At the BEEF-vdW level, Co2Ni2GeSi3 (110) in Fmm2, No. 42 (11.0 Å thick film) (remark: doubtful) shows a spin polarization near EF of -15.09 %. At the DFT-r2SCAN level, a neutral cobalt vacancy (V_Co) (site 1 of 3) in MnCo5Al4 in P4/mmm, No. 123 (40-atom simulation cell) (remark: doubtful) shows a spin polarization near EF of 22.36 % and a total spin magnetic moment of the cell of 20 Bohr magnetons. At the DFT-r2SCAN level, Hf5MnRh4 (110) in P4/mmm, No. 123 (9.0 Å thick film) shows a spin polarization near EF of 1.34 % and a largest single-site spin moment (m_max) of 3.599 Bohr magnetons. According to DFT-r2SCAN, cubic BaFeO3 in Pm-3m (remark: doubtful) has a spin polarization near EF of 36.33 %. At the WC level, a neutral lanthanum vacancy (V_La) in Sr2LaMn2O7 in I4mm, No. 107 (48-atom simulation cell) shows a spin polarization near EF of 94.01 %, a total spin magnetic moment of the cell of 25 Bohr magnetons and a largest single-site spin moment (m_max) of 2.747 Bohr magnetons. At the DFT-PBEsol level, a neutral Cu-on-Al antisite in CuAl2O4 in Fd-3m (28-atom cell) shows a spin polarization near EF of -41.23 %, a total spin magnetic moment of the cell of 2.134 Bohr magnetons and a largest single-site spin moment (m_max) of 0.510 Bohr magnetons. According to DFT-r2SCAN, a neutral oxygen vacancy (V_O) (next to 2 Ni and 1 Te) in Ag3Ni3TeO8 in C2/m, No. 12 (30-atom simulation cell) (remark: doubtful: the average over energy may be far from the value at the Fermi level itself, and can even change the other way) has a spin polarization near EF of 86.41 %. At the DFT-HSE06 level, Sc5RhIn4 (101) in P4/mmm, No. 123 (12.5 Å thick film) (remark: doubtful) shows a spin polarization near EF of -4.75 %. According to optB88-vdW, Ca3Zn5Ru2O12 in R32, No. 155 has a spin polarization near EF of -89.51 % and a largest single-site spin moment (m_max) of 1.327 Bohr magnetons. According to DFT-r2SCAN, the (11-20) surface of TaNb2VN4 in P-6m2 (5.8 Å film) has a spin polarization near EF of 17.17 % and a largest single-site spin moment (m_max) of 1.123 Bohr magnetons. According to DFT-r2SCAN, lutetium at the molybdenum position (Lu_Mo) in VMoO5 (vanadyl molybdate) in P4/n, No. 85 (1 out of 4) has a spin polarization near EF of 39.72 %, a total spin magnetic moment of the cell of 0.891 Bohr magnetons and a largest single-site spin moment (m_max) of 0.183 Bohr magnetons. According to rMS-RPBEl, a neutral titanium self-interstitial (Ti_i) in Mg7TiH16 in Fm-3m, No. 225 (24-atom simulation cell) (remark: doubtful) has a spin polarization near EF of 21.32 %. At the DFT (LDA) level, MnAuCuAl (110) in F-43m, No. 216 (8.6 Å thick film) (remark: doubtful) shows a spin polarization near EF of -16.47 %. According to DFT-PBEsol, CrAg8 in I4/mmm, No. 139 (remark: doubtful) has a spin polarization near EF of -3.60 %. At the DFT-HSE06 level, FePt3Ni4 (010) in Immm, No. 71 (5.6 Å thick film) (remark: doubtful) shows a spin polarization near EF of -5.89 %. At the r2SCAN+rVV10 level, TiTaV2O6 in R3, No. 146 shows a spin polarization near EF of -18.38 % and a largest single-site spin moment (m_max) of 2.127 Bohr magnetons.